Computed values

When the bimolecular gas-phase abstraction step O + In(CH₃)₃ → In(CH₂)(CH₃)₂ + OH is calculated with PBE0-D3(BJ)//ωB97X-D3(BJ), the enthalpy of reaction at 298 K is -15.6 kJ/mol. We ran HSE06 ΔSCF on r2SCAN+rVV10 geometries on an I atom (bonded to Ti) of intact adsorbed TiI4 on clean α-Al₂O₃(0001) surface (coverage 0.73 per nm²) (remark: its lab check passed, but had no case like this; partly dissociated, with a bond stretched by over 18%; at best metastable, as a reacted form is lower; less sure, as electrons probably drifted into a level that the hole pulls down) and found that its I 3d5/2 BE (vs. E_vac of the adsorbate-free surface, one-point calibration to experiment) is 624.07 eV. We ran LAK + Landauer transport on tin at the symmetric [11̄0] tilt boundary Σ3 (112) of fcc rhodium (substituting for Rh, 1.41 solute atoms per nm²) (remark: the same calculation in r2SCAN missed its lab check on pure metals' clean boundaries; may not be converged) and found that its additional specific resistance due to the solute is 0.043 fΩ m², its specific resistance (resistance × area) is 0.390 fΩ m², its mean electron reflection probability is 47.7 % and its Landauer conductance per unit area is 1.221 ×10¹⁵ S/m². We ran harmonic transition-state theory on rev-vdW-DF2 on the reaction Mo(PhEt)2* → Mo(PhEt)* + PhEt* on Mo(110) precovered with 9.1 NH per nm² (1.75 nm² cell, PhEt: ethylbenzene) (remark: this method missed its lab check on clean surfaces' barriers; the program warned about an electronic state; the layer has a lower arrangement that the search missed; the path may rise further; only an estimate, as no saddle converged; may be too fast, as any rise to the separated fragments isn't counted) and found that its base-10 logarithm of the forward reaction rate constant in s⁻¹ at 200 °C is -2.3, its base-10 logarithm of the forward reaction rate constant in s⁻¹ at 300 °C is 0.3 and its base-10 logarithm of the forward reaction rate constant in s⁻¹ at 400 °C is 2.2. When the aqueous cleavage of the In-N bond of In(NH2)2(NH3)-NHIn(NH2)2(NH3) (a cluster model of InN) by HF (3 further explicit waters, etchant at 1 mol/L, a path on which the metal first binds the new group) is calculated with B3LYP-D4/C-PCM (remark: this method missed its lab check; the metal has fewer neighbors than in many solids, so may react far more easily than its film; the metal may hold too few waters; ωB97M-V's barriers on metals are below measured ones; forms with a further bridge, which can be much lower, were left out), the Gibbs energy change at 25 °C on going from the structure at the foot of the ωB97M-V barrier to the one at its top is 52.6 kJ/mol. We ran r2SCAN on HSE06 geometries on Zn on Si's site in 3C-SiC (space group F-43m) (3C polytype, charge +1, spin 3/2, about Td symmetry, nucleus: C with 3 Si at 1.87 Å and 1 Zn at 2.07 Å, with the most spin, mean of 4 alike) (remark: in a test radical the isotropic part was over 25% off the all-electron value) and found that its isotropic ¹³C hyperfine coupling constant is 19.1 MHz and its axial component b of the carbon-13 hyperfine tensor (A∥ = a + 2b) is 11.3 MHz. When an O atom (bonded to 3 In and 1 Ga; 3.17 Å from the defect) at an O vacancy holding two H (charge +2; as one H on metal and a hydroxyl; the missing O was bonded to 2 In and 2 Zn; nearest metals In at 1.9 Å, Zn at 2.1 Å, Zn at 2.2 Å, In at 2.6 Å and Zn at 3.7 Å) in In-Ga-Zn oxide (amorphous, 5:1:3 metal atomic ratio) is calculated with r2SCAN meta-GGA (remark: not checked against measurements; a learned potential made the glass; without the cell's charged background, about 0.2 eV higher per unit of positive charge; with the core hole its sign may differ), the initial-state ΔBE(O 1s) vs. the O mean in the defect-free film is 0.04 eV and the O 1s binding energy shift in the initial-state approximation, relative to the same atom without the defect is 0.09 eV. When CHCCCH/Ir(100) is calculated with rev-vdW-DF2 (remark: this method missed its lab check on binding energies), the ΔG of adsorption at 200 °C and a pressure of 10 Pa, harmonic adsorbate model is -3.80 eV, the ΔG of adsorption at 300 °C and a pressure of 10 Pa, harmonic adsorbate model is -3.51 eV and the ΔG of adsorption at 400 °C and a pressure of 10 Pa, harmonic adsorbate model is -3.22 eV. When tantalum disilicide (space group P6₂22, hexagonal) (C40 structure, in tension along [2-1-10], other stresses relaxed) is calculated with r2SCAN meta-GGA (remark: this method missed its lab check), the theoretical tensile strength, taken at the first true-stress peak is 29.7 GPa and the ratio of theoretical strength to Young's modulus (σ_th/E) is 0.083. When •Si≡(Ge,O,Si) dangling bond near the interface of the HfO₂/SiO₂/Si₀.₇₅Ge₀.₂₅(001) stack with the Si₀.₇₅Ge₀.₂₅ strained to Si (0.6 Å into the Si0.75Ge0.25 from interface 1, the upper (001) face of Si0.75Ge0.25 against SiO2, total charge 0, reaction: Si• + HF → Si-F + H) is calculated with HISS (remark: one path at one site in one model; an end point may not be fully relaxed; not checked against measurements), the ΔE(∞), reactants and products each at infinite separation is -0.14 eV. When the reaction B-O + HBr → B-Br + H-O of one molecule with one B-O bond in BPSG (Si₂₈B₆P₄O₇₅ model, Si:B:P = 14:3:2) (at one 1.37 Å bond picked for a low transition state, with the attacked B bonded to 3 O, and the leaving O to 1 B and 1 Si at an angle of 118° to the bond, with the molecule beside it, before it reacts) is calculated with r2SCAN+rVV10 (remark: the glass is a bond-switching model), the Bader charge on the attacked B atom is 2.41 e, the net Bader charge on the departing O is -1.62 e, the net Bader charge on the reacting molecule's Br is -0.13 e and the QTAIM charge of the transferred H atom is 0.16 e. We ran LAK on r2SCAN geometries on an O atom (bonded to 1 In and 2 Ga; 2.81 Å from the defect) at interstitial H (charge -1; as a hydroxyl; nearest metals Ga at 2.4 Å, In at 2.6 Å, Ga at 2.7 Å, Ga at 2.8 Å and Ga at 3.1 Å) in amorphous In-Ga oxide (In:Ga = 1:2) (remark: such values missed their lab check; a learned potential made the glass; metals trap two of the electrons, and in HSE06 such forms are almost never as stable as charge +1; includes a lasting rearrangement of the glass) and found that its NQCC C_Q for ¹⁷O is 4.36 MHz. When a C atom (bonded to H, 2 C and Ru; C-C 1.44 to 1.49 Å, C-Ru 2.22 Å; one of 2 alike) of intact adsorbed Ru(EtCp)2 on Ge(100)-p(2×2) (clean, buckled dimers) (coverage 0.78 per nm²) is calculated with r2SCAN ΔSCF on r2SCAN+rVV10 geometries (remark: its lab check passed, but had no case like this; partly dissociated, with a bond stretched by over 18%), the C 1s BE (vs. E_vac of the adsorbate-free surface, one-point calibration to experiment) is 288.98 eV. When the reaction H2* → 2 H* on Al-terminated Al3Ta(110) precovered with 21.5 H per nm² (1.4 nm² cell) is calculated with harmonic transition-state theory on optB88-vdW//rev-vdW-DF2 (remark: the same calculation in rev-vdW-DF2 missed its lab check on clean surfaces' barriers; the barrier may be too high, as the path starts above the reactants' lowest state; the layer rearranges into a higher form than its reference, and a lower one may exist; the layer is metastable), the base-10 logarithm of the forward reaction rate constant in s⁻¹ at 200 °C is -3.6, the base-10 logarithm of the forward reaction rate constant in s⁻¹ at 300 °C is -1.2, the base-10 logarithm of the forward reaction rate constant in s⁻¹ at 400 °C is 0.5 and the base-10 logarithm of the reaction probability per incident gas molecule at 300 °C, if not blocked by the layer is -13.1. We ran optB88-vdW//rev-vdW-DF2 on the reaction NH* + O* → OH* + N* on Si-terminated CoSi2(111) precovered with 9.9 N per nm² (1.12 nm² cell) (remark: the same calculation in rev-vdW-DF2 missed its lab check on clean surfaces' barriers; the surface itself rearranges; the program warned about an electronic state; the layer rearranges into a higher form than its reference, and a lower one may exist; may include a further rebuilding of the surface) and found that its transition-state energy relative to that on the clean surface, both referenced to the gas phase is -2.35 eV. We ran rev-vdW-DF2//r2SCAN+rVV10 on the reaction Si2Cl6 → SiCl3* + SiCl3* (dissociative adsorption; SiCl3 = trichlorosilyl) on anatase TiO₂(101) without adsorbates (1.16 nm² cell) (remark: r2SCAN+rVV10 missed its lab check on barriers) and found that its E_a (from the adsorbed state) is 1.15 eV, its energy of the activated complex with the isolated reactants taken as zero is 0.48 eV, its reverse barrier is 1.18 eV and its overall energy barrier (largest rise from any state to a subsequent one) is 1.15 eV.